According to HSE06, Sr3K3P2Sb (P-62m, No. 189) has a theoretical smallest direct gap of 0.911 eV.